Calculated properties

| compound | symmetry | functional | remark | mixing energy relative to Ir2CdAl and Ir2CdGa in the P4/mmm structure [meV per atom] |
|---|---|---|---|---|
| Ir6Cd3AlGa2 | Cmmm | MS-B86bl | doubtful: it includes the strain energy of another functional's geometry | 0.560 |